{"compound": "Zr2PtPdGa2", "space_group": "#187", "system": "(11-20) surface, 11.2 Å thick film", "method": "PBEsol", "density of states N(E) averaged over approximately EF ± 0.2 eV [states/eV per atom]": 0.649}
{"compound": "BaCuSnSb", "space_group": "#63", "system": "(001) surface, 12.0 Å thick film", "method": "PBEsol", "density of states N(E) averaged over approximately EF ± 0.2 eV [states/eV per atom]": 0.489}
{"compound": "Nb2Te3", "space_group": "C2/m", "system": "(100) surface, 12.4 Å film", "method": "v2-sregTM", "density of states N(E) averaged over approximately EF ± 0.2 eV [states/eV per atom]": 0.483}
{"compound": "BaCuSi", "space_group": "P-6m2", "system": "(11-20) surface, 12.3 Å film", "method": "PBEsol", "density of states N(E) averaged over approximately EF ± 0.2 eV [states/eV per atom]": 0.848}
{"compound": "SrCu2As2", "space_group": "#129", "method": "r2SCAN+SOC", "density of states N(E) averaged over approximately EF ± 0.2 eV [states/eV per atom]": 0.344}
{"compound": "VGa2Al8", "space_group": "#2", "system": "(001) surface, 6.9 Å thick film", "method": "LDA", "density of states N(E) averaged over approximately EF ± 0.2 eV [states/eV per atom]": 0.550}
{"compound": "HfIr2In", "space_group": "I4/mmm", "system": "(100) surface, 8.6 Å film", "method": "MS-PBEl", "density of states N(E) averaged over approximately EF ± 0.2 eV [states/eV per atom]": 0.522}
{"compound": "GdCuGe", "space_group": "P63/mmc", "method": "r2SCAN", "density of states N(E) averaged over approximately EF ± 0.2 eV [states/eV per atom]": 0.301, "near-EF spin polarization [%]": 67.71, "polycrystalline shear modulus in the Voigt-Reuss-Hill approximation [GPa]": 56.00, "isotropic Young's modulus in the Voigt–Reuss–Hill (VRH) scheme [GPa]": 139.9, "stiffness matrix element C11 [GPa]": 201.2, "stiffness matrix element C12 [GPa]": 55.64}
{"compound": "Pd6Sn2Si", "space_group": "P-62m", "system": "(10-10) surface, 6.0 Å film", "method": "HSE06", "density of states N(E) averaged over approximately EF ± 0.2 eV [states/eV per atom]": 0.253}
{"compound": "Mg4Cu2Zn", "space_group": "#166", "system": "(0001) surface, 21.1 Å thick film", "method": "r2SCAN+D3(BJ)-ATM", "density of states N(E) averaged over approximately EF ± 0.2 eV [states/eV per atom]": 0.319}
{"compound": "NaCl-type CeO", "system": "(001) surface, 12.3 Å thick film", "method": "SCAN+rVV10", "density of states N(E) averaged over approximately EF ± 0.2 eV [states/eV per atom]": 1.408}
{"compound": "AuAg4", "space_group": "#87", "system": "(110) surface, 13.6 Å thick film", "method": "r2SCAN", "remark": "doubtful", "density of states N(E) averaged over approximately EF ± 0.2 eV [states/eV per atom]": 0.319}